Simulation summary

compound & case & method & result \\
\hline
gaseous GeCl3(StBu) & name: (tert-butanethiolato)trichlorogermane & ωB97M-V//ωB97X-D3(BJ) & S 3p AO contribution to the ionized MO (vertical ionization) 85 %; Cl 3p AO contribution to the ionized MO (vertical ionization) 5 %; C 2p AO contribution to the ionized MO (vertical ionization) 5 %; root-mean-square (RMS) radius of the orbital from which the electron is removed in vertical ionization 1.6 Å \\
gaseous Sb(SH)3 & name: tris(sulfanyl)antimony & ωB97M-V//ωB97X-D3(BJ) & S 3p AO contribution to the ionized MO (vertical ionization) 70 %; Sb 5p AO contribution to the ionized MO (vertical ionization) 18 %; Sb 5s AO contribution to the ionized MO (vertical ionization) 9 %; root-mean-square (RMS) radius of the orbital from which the electron is removed in vertical ionization 2.3 Å \\